Computed values

With r2SCAN, we obtain for Na2YPaS4 in P2/m a mean atoms-in-molecules (AIM) basin volume for Na of 9.3 Å³, a mean atoms-in-molecules (AIM) basin volume for Y of 14.7 Å³, a mean atoms-in-molecules (AIM) basin volume for Pa of 21.4 Å³ and a mean atoms-in-molecules (AIM) basin volume for S of 32.2 Å³.
With r2SCAN, we obtain for the cobalt tin nitride Co3SnN in Fd-3m a DOS at EF of 0.38 per eV per atom.